DFT results

r2SCAN predicts that the point defect N_O in monoclinic hafnium dioxide (P21/c) (oxygen site having 3 hafnium neighbours, mean distance 2.08 Å, excess of spin-up over spin-down worth 0 μB at charge +3 and 1 μB at charge +2, charge +2 relaxed to a metastable form) (remark: one charge is never the lowest (negative U); a lower electronic state was found; one vibration describes it poorly; such values missed their lab check) has a Huang–Rhys factor S for relaxation in charge state +3 from the geometry of charge state +2 of 22, an effective phonon energy ħΩ in charge state +3, along the +3/+2 configuration coordinate of 55 meV, a Huang–Rhys factor S for relaxation in charge state +2 from the geometry of charge state +3 of 110 and an effective phonon energy ħΩ in charge state +2, along the +3/+2 configuration coordinate of 32 meV.

HSE06 predicts that interstitial Cu in α-quartz SiO2 (P3221) (net spin 0 μB at charge +1 and 1 μB at charge 0) (remark: one charge is never the lowest (negative U); one vibration describes it poorly; from an extrapolated curve; such values missed their lab check) has a Huang–Rhys factor S for relaxation in charge state 0 from the geometry of charge state +1 of 91.

HSE06 gives the point defect V_O in beta-gallia (C2/m) (oxygen site having 3 gallium neighbours, mean distance 1.91 Å, excess of spin-up over spin-down worth 0 μB at charge +2 and 1 μB at charge +1, charge +2 relaxed to a metastable form) (remark: one charge is never the lowest (negative U); one vibration describes it poorly; from an extrapolated curve; such values missed their lab check) a Huang–Rhys factor S for relaxation in charge state +1 from the geometry of charge state +2 of 92.

r2SCAN gives the point defect Sb_Ga in wurtzite gallium(III) nitride (N↑ − N↓ equivalent to 1 μB at q = +1 and 0 μB at q = 0) (remark: one vibration describes it poorly; such values missed their lab check) a Huang–Rhys factor S for relaxation in charge state +1 from the geometry of charge state 0 of 36, an effective phonon energy ħΩ in charge state +1, along the +1/0 configuration coordinate of 33 meV, an effective phonon energy ħΩ in charge state 0, along the +1/0 configuration coordinate of 26 meV and a 0 K emission peak width (FWHM) for capture of a VBM hole by the 0 charge state of 0.46 eV.

DD-r2SCAN gives the point defect Ge_N in β-silicon nitride (nitrogen site having 3 silicon neighbours, mean distance 1.73 Å, excess of spin-up over spin-down worth 0 μB at charge +3 and 1 μB at charge +2, charge +3 relaxed to a metastable form) (remark: a lower electronic state was found; one charge is never the lowest (negative U); one vibration describes it poorly; such values missed their lab check) a Huang–Rhys factor S for relaxation in charge state +3 from the geometry of charge state +2 of 31, an effective phonon energy ħΩ in charge state +3, along the +3/+2 configuration coordinate of 37 meV, a Huang–Rhys factor S for relaxation in charge state +2 from the geometry of charge state +3 of 45, an effective phonon energy ħΩ in charge state +2, along the +3/+2 configuration coordinate of 39 meV and a spectral width of the emission at T = 0 K (e⁻ capture, initial q = +3) of 0.49 eV.

r2SCAN gives a nearest-neighbor S_Si–Cl_i pair in diamond cubic silicon (N↑ − N↓ equivalent to 0 μB at q = +1 and 1 μB at q = 0) (remark: it has rearranged away from the named sites; one vibration describes it poorly; such values missed their lab check) a Huang–Rhys factor S for relaxation in charge state +1 from the geometry of charge state 0 of 19, an effective phonon energy ħΩ in charge state +1, along the +1/0 configuration coordinate of 21 meV, an effective phonon energy ħΩ in charge state 0, along the +1/0 configuration coordinate of 12 meV and a 0 K emission peak width (FWHM) for capture of a VBM hole by the 0 charge state of 0.04 eV.

DD-r2SCAN predicts that interstitial H in alpha-Al2O3 (R-3c) (net spin 0 μB at charge +1 and 1 μB at charge 0) (remark: one charge is never the lowest (negative U); one vibration describes it poorly; from an extrapolated curve; such values missed their lab check) has a Huang–Rhys factor S for relaxation in charge state 0 from the geometry of charge state +1 of 60.

r2SCAN predicts that the point defect Zn_La in hexagonal lanthanum(III) oxide (P-3m1) (N↑ − N↓ equivalent to 3 μB at q = +2 and 2 μB at q = +1) (remark: the same atoms are lower as another defect; the spin is unsure; one charge would lose its carrier to a band; one vibration describes it poorly; from an extrapolated curve; such values missed their lab check) has a Huang–Rhys factor S for relaxation in charge state +2 from the geometry of charge state +1 of 14.

HISS gives the point defect H_i in wurtzite aluminum nitride (μ_tot(q = +1) = 0 μB, μ_tot(q = 0) = 1 μB, q = +1 in a metastable atomic configuration) (remark: one charge is never the lowest (negative U); one vibration describes it poorly; from an extrapolated curve; such values missed their lab check) a Huang–Rhys factor S for relaxation in charge state 0 from the geometry of charge state +1 of 35.

r2SCAN gives the point defect V_Zr in baddeleyite (zirconium oxide) (μ_tot(q = -2) = 0 μB, μ_tot(q = -3) = 1 μB, q = -2 in a metastable atomic configuration) (remark: one charge is never the lowest (negative U); one vibration describes it poorly; from an extrapolated curve; such values missed their lab check) a Huang–Rhys factor S for relaxation in charge state -2 from the geometry of charge state -3 of 53 and a Huang–Rhys factor S for relaxation in charge state -3 from the geometry of charge state -2 of 130.

r2SCAN predicts that a nearest-neighbor P_Si–H_i pair in 4H-silicon carbide (Si k-site, spin moment 0 μB at q = +2, 1 μB at q = +1, not the ground-state structure at q = +1 but a metastable one) (remark: one charge is never the lowest (negative U); it has rearranged away from the named sites; the pair isn't bound at some charges; one vibration describes it poorly; from an extrapolated curve; such values missed their lab check) has a Huang–Rhys factor S for relaxation in charge state +1 from the geometry of charge state +2 of 16.

HISS predicts that a nearest-neighbor V_O–H_i pair in bixbyite indium sesquioxide (Ia-3) (μ_tot(q = +2) = 1 μB, μ_tot(q = +1) = 0 μB, q = +2 in a metastable atomic configuration) (remark: one charge is never the lowest (negative U); the pair isn't bound at some charges; one vibration describes it poorly; such values missed their lab check) has a Huang–Rhys factor S for relaxation in charge state +2 from the geometry of charge state +1 of 27, an effective phonon energy ħΩ in charge state +2, along the +2/+1 configuration coordinate of 98 meV and an effective phonon energy ħΩ in charge state +1, along the +2/+1 configuration coordinate of 55 meV.